{"compound": "B3 AlAs", "system": "O_As center, charge -1, atom: As with 4 Al at 2.45 to 2.86 Å, 3.4 Å from the defect", "method": "PBEsol ΔSCF on r2SCAN geometries", "remark": "such values missed their lab check", "As 3d core-level shift relative to the perfect crystal [eV]": -0.56}